Calculations on a selenium substitutional adjacent to chlorine at an interstitial site (Se_Si–Cl_i) in diamond cubic Si (charge 0, spin 1/2, about Cs symmetry, nucleus: Si with 4 Si at 2.35 to 2.36 Å, 4.65 Å from the atom with the most spin, mean of 2 alike) with r2SCAN on HSE06 geometries (remark: probably depends on the cell's size; sensitive to the k-mesh; the isotropic part lacks core polarization) yield an A_iso(²⁹Si) of -21.4 MHz and an axial component b of the ²⁹Si hyperfine tensor (A∥ = a + 2b) of -0.23 MHz. Calculations on sulfur substituting for carbon adjacent to fluorine at an interstitial site (S_C–F_i) in 4H-SiC (4H polytype, charge 0, spin 1/2, on the hexagonal site of C, about Cs symmetry, nucleus: Si with 4 C at 1.87 to 1.89 Å, 3.12 Å from the atom with the most spin, mean of 2 alike) with r2SCAN on HSE06 geometries (remark: probably depends on the cell's size; rough, as it's sensitive to the k-mesh; the isotropic part lacks core polarization) yield an A_iso(²⁹Si) of -22.5 MHz and an axial component b of the ²⁹Si hyperfine tensor (A∥ = a + 2b) of -1.52 MHz. Calculations on hafnium substituting for silicon adjacent to antisite silicon on the nitrogen sublattice (Hf_Si–Si_N) in β-Si3N4 (charge 0, spin 1/2, on the N site with 3 Si at a mean 1.74 Å, about C1 symmetry, nucleus: Si with 1 N at 2.03 Å and 2 Si at 2.34 to 2.35 Å, part of the defect and with the most spin) with r2SCAN on HSE06 geometries (remark: the isotropic part lacks core polarization) yield an A_iso(²⁹Si) of -128 MHz and an axial component b of the ²⁹Si hyperfine tensor (A∥ = a + 2b) of -57.5 MHz.